First-principles data

Ga₂Pb in P3̄m1, #164 by PBEsol+D3(BJ) → mean atomic volume 21.8 A^3/atom
Mn₂ZrTiO₆ in R3, #146 by PET-OMat-S (machine-learned potential) → bulk modulus B0 142 GPa
CsZr2P2 in I4/mmm by PET-OMat-S (machine-learned potential) → mean atomic volume 31.2 A^3/atom
MgP₂SnS₆, two-dimensional structure, -1.6% in-plane biaxial strain by GLLB-SC → electron effective mass m* 0.65 m0
TaWS4, sheet by PET-MAD-S 1.6 (machine-learned potential) → enthalpy of formation -1.08 eV per atom
cubic Cs₃Sb, under 2 GPa pressure by PET-OMAD-S (machine-learned potential) → mean atomic volume 40.3 A^3/atom
PdAuSn₈ in C222, #21, +0.8% uniaxial strain parallel to [010] by PBEsol → first-shell Pd bond distance (max.) 2.793 angstrom, average strain perpendicular to the loading direction -0.343 %
InAlSb₂ in P4̄m2, #115, +1.6% uniaxial strain parallel to [001] by PBEsol → electron effective mass m* 0.04 m0